First-principles data

Q: What does mBJ give for CdHgZn$_{2}$Se$_{2}$Te$_{2}$ (Pmm2) (1 + 1 superlattice) (remark: doubtful)?
A: The hole conductivity effective mass (directional harmonic mean) is 0.303 mₑ.

Task: estimate the MS2 result for Al3Ga3P4As2 (Cm) (1 + 1 superlattice).
Answer: hole conductivity effective mass (directional harmonic mean) 0.264 mₑ

Task: estimate the DFT (PBEsol) result for Cd$_{3}$ZnS$_{2}$Se$_{2}$ (Pm).
Answer: hole conductivity effective mass (directional harmonic mean) 0.237 mₑ

Q: What does DFT (PBE) give for ferroelectric lithium niobate (remark: doubtful)?
A: The hole conductivity effective mass (directional harmonic mean) is 1.908 mₑ.

Q: What does SCAN give for M-type lutetium tantalate (C2/c)?
A: The hole conductivity effective mass (directional harmonic mean) is 1.892 mₑ.

Q: What does DFT (PBEsol) give for Mg3Zn3SSe5 (Cm) (1 + 1 superlattice)?
A: The hole conductivity effective mass (directional harmonic mean) is 0.403 mₑ.

Q: What does r2SCAN+D3(BJ) give for B1 silver chloride?
A: The hole conductivity effective mass (directional harmonic mean) is 0.687 mₑ.

Q: What does DFT (PBE) give for MgZnCd2Se4 (Pc) (2 + 2 superlattice)?
A: The hole conductivity effective mass (directional harmonic mean) is 0.300 mₑ.